With r2SCAN+rVV10, we obtain for F-modified α-quartz SiO2(0001) with F in place of 3.5 OH per nm², on a surface of 9.7 geminal silanols per nm² (surface unit cell of 1.44 nm²) (remark: from a provisional projection) a mean ICOHP per F-Si bond, added F with 1 Si neighbors of -9.03 eV and a mean BO(F–Si) by ICOBI, added F bonded to 1 Si of 0.67. With r2SCAN+rVV10, we obtain for the pristine amorphous InGaZnO4 surface (surface unit cell of 1.16 nm²) (remark: one patch of a glass that a learned potential made) a slab VBM vs. vacuum of -7.22 eV and a conduction band minimum of the slab relative to vacuum of -5.30 eV. With DFT-HSE06, we obtain for an interstitial Hf atom in Si (charge +2, spin 1, about C3v symmetry, nucleus: Si with 4 Si at 2.35 to 2.36 Å, 5.96 Å from the atom with the most spin, mean of 3 alike) (remark: the ground state is unsure; the isotropic part lacks core polarization) a ²⁹Si HFC A_xx (principal value of smallest magnitude) of -6.13 MHz, an intermediate-magnitude principal value of the ²⁹Si hyperfine tensor of -6.20 MHz and a silicon-29 hyperfine interaction along the principal axis of strongest coupling of -7.05 MHz. With r2SCAN+rVV10, we obtain for a C atom (bonded to 3 H and Al, and to Ru of the surface; one of 2 alike) of intact adsorbed AlHMe2 on clean Ru(0001) (at a coverage of 0.99/nm²) (remark: at best metastable, as a reacted form is lower) a shortest C-H bond distance of 1.09 Å, a largest bond length d(C–H) of 1.11 Å, an interatomic distance between bonded C and Al atoms of 1.99 Å, a C–Ru bond length to the surface of 2.59 Å and a perpendicular height above the outermost heavy atom of the adsorbate-free substrate of 2.6 Å. Calculations on B at the O position in polar orthorhombic HfO2 [Pca21, no. 29] (Wyckoff 4a site, coordinated by 3 Hf and 1 O, mean neighbour distance 2.21 Å) with DFT-HSE06 yield a shortest B–O separation, defect charge +1 of 1.52 Å, a displacement of B from the lattice site in charge state +1 of 1.21 Å, a shortest B–O separation, defect charge 0 of 1.53 Å, a displacement of B from the lattice site in charge state 0 of 0.94 Å, a shortest B–O separation, defect charge -1 of 1.59 Å and a displacement of B from the lattice site in charge state -1 of 1.00 Å.